Q: What does ωB97M-V/SMD//B3LYP-D4 give for the intermediate in the aqueous oxidation of the Si-Si bond of SiH(SiH3)2-SiH3 (a cluster model of silicon) by H2O2 (2 further explicit waters, etchant at 1 mol/L, multistep oxidation; at this point: with the bond whole)?
A: The Si-Si Wiberg bond order (bond to the leaving group) is 0.88, the IAO partial charge of the central Si is -0.02 e and the intrinsic atomic orbital (IAO) charge of the departing silicon is 0.56 e.

Q: What does ωB97M-V/SMD//B3LYP-D4 give for the first intermediate in the aqueous cleavage of the Si-Si bond of SiH(OH)-Si on an edge of a ten-atom cage cut from silicon and capped with H, as on a (100) face (a cluster model of silicon) by NH2O⁻ (3 further explicit waters, etchant at 1 mol/L, associative path; at this point: adduct)?
A: The Si-Si Wiberg bond order (bond to the leaving group) is 0.88, the IAO partial charge of the central Si is 0.95 e and the intrinsic atomic orbital (IAO) charge of the departing silicon is -0.06 e.

Task: estimate the ωB97M-V/SMD//B3LYP-D4 result for the second transition state in the aqueous oxidation of the Si-Si bond of SiF2-Si on an edge of a ten-atom cage cut from silicon and capped with H, as on a (100) face (a cluster model of silicon) by H2SO5 (3 further explicit waters, etchant at 1 mol/L, its parts already together, multistep oxidation; at this point: Si-O forms, Si-Si breaks, O-O breaks and H transfer).
Answer: Si-Si Wiberg bond order (bond to the leaving group) 0.75, IAO partial charge of the central Si 1.23 e and intrinsic atomic orbital (IAO) charge of the departing silicon 0.00 e

Task: estimate the ωB97M-V/SMD//B3LYP-D4 result for the first transition structure for solution-phase (water) oxidation of the Si–Si linkage of Si(SiH3)F2–SiH3, a silicon cluster model, by H2O2 (6 further explicit waters, etchant at 1 mol/L, multistep oxidation; at this point: Si-O forms and H transfer).
Answer: Si-Si Wiberg bond order (bond to the leaving group) 0.91, IAO partial charge of the central Si 1.16 e, intrinsic atomic orbital (IAO) charge of the departing silicon 0.32 e and WBI(Si–O, forming) 0.36